Ag3NbS2TeSe (Cm) by r2SCAN => calculated Eg 1.5 eV
tetragonal Bi₂CaCdCs₂ (P4̄m2) by PBEsol (remark: without LO-TO splitting) => highest optical phonon frequency at Γ 180 cm-1